Within HSE06 on r2SCAN geometries, an O atom (bonded to 2 In and 2 Ga; 2.61 Å from the defect) at an O vacancy (charge 0; the missing O was bonded to 1 In and 2 Ga; nearest metals Ga at 1.7 Å, In at 1.9 Å, Ga at 2.4 Å, In at 3.3 Å and Ga at 3.4 Å) in melt-quenched amorphous InGaZnO4 (quench rate 3 K/ps) (remark: such values missed their lab check; a learned potential made the glass) is found to have a quadrupole coupling C_Q of ¹⁷O of -4.33 MHz.